{"formula": "monoclinic hafnium oxide", "sg": "P2₁/c", "case": "Hᵢ–F_O, 3-fold Hf-coordinated O site, mean distance 2.08 Å, total magnetic moment 1 μB for q = +1 and 0 μB for q = 0, metastable configuration for q = 0", "xc": "r²SCAN", "remark": "one charge is never the lowest (negative U); the host also self-traps holes; such energies were too low in their lab check", "Eem for hole capture at q = 0 (vertical, if radiative) [eV]": 4.05}
{"formula": "α-quartz silica", "sg": "P3₂21", "case": "Auᵢ center, spin-polarized, total moment 1 μB at charge state 0 and 0 μB at charge state -1, not the lowest-energy structure but a metastable one at charge state -1", "xc": "HSE", "remark": "one charge is never the lowest (negative U); such energies were too low in their lab check", "vertical photoluminescence energy for electron capture at charge 0 [eV]": 1.56, "E_opt (vertical), electron photoionization to the conduction band from charge -1 [eV]": 4.15, "Eem for hole capture at q = -1 (vertical, if radiative) [eV]": 3.67, "vertical optical ionization energy, hole to the valence band, initial charge state 0 [eV]": 6.27}
{"formula": "4H-silicon carbide", "case": "Os_Si center, h configuration on the Si sublattice, M(q = 0) = 0 μ_B, M(q = -1) = 1 μ_B", "xc": "HISS", "remark": "such values missed their lab check", "vertical photoluminescence energy for electron capture at charge 0 [eV]": 0.24, "E_opt (vertical), electron photoionization to the conduction band from charge -1 [eV]": 0.84, "Eem for hole capture at q = -1 (vertical, if radiative) [eV]": 2.84, "vertical optical ionization energy, hole to the valence band, initial charge state 0 [eV]": 3.44}
{"formula": "gallium nitride", "case": "V_Ga–Sc_Ga, N↑ − N↓ equivalent to 1 μB at q = -2 and 0 μB at q = -3", "xc": "HSE", "remark": "such energies were too low in their lab check", "vertical photoluminescence energy for electron capture at charge -2 [eV]": 0.40, "E_opt (vertical), electron photoionization to the conduction band from charge -3 [eV]": 1.61, "Eem for hole capture at q = -3 (vertical, if radiative) [eV]": 1.60, "vertical optical ionization energy, hole to the valence band, initial charge state -2 [eV]": 2.81}